| Compound | Symmetry | System | Theory | Result | expt. |
|---|---|---|---|---|---|
| Nd2Cr15Ga2 | R-3m | - | GGA-PBE | cell length a 8.478 Å; cell parameter along the c axis 12.99 Å | - |
| tantalum ditelluride | R-3m | - | PBE+D3(BJ) | cell length a 3.615 Å; cell parameter along the c axis 20.56 Å; density ρ 9.336 g cm⁻³; nearest-neighbor distance averaged over all atoms 2.789 Å; min. Te–1NN distance 2.789 Å; largest Te–ligand distance in the first coordination shell 2.789 Å | density = 9.4 g/cm³ (rhombohedral) |
| V2O5 | I4/mmm | at 2 GPa | r²SCAN | cell length a 4.934 Å; cell parameter along the c axis 8.643 Å; density ρ 2.871 g cm⁻³; nearest-neighbor distance averaged over all atoms 1.771 Å; avg. NN distance at the V site (5 neighbors) 1.783 Å | V2O5 (rhombic, Pmmn) at ambient pressure: density = 3.357 g/cm³ (291 K) |
| scandium tantalate | Cmmm | +0.8% biaxial strain in the (001) plane | GGA-PBEsol | cell length a 6.713 Å; length of lattice vector b 6.907 Å; cell parameter along the c axis 3.098 Å; density ρ 6.703 g cm⁻³; nearest-neighbor distance averaged over all atoms 2.003 Å; min. Sc–1NN distance 2.079 Å | - |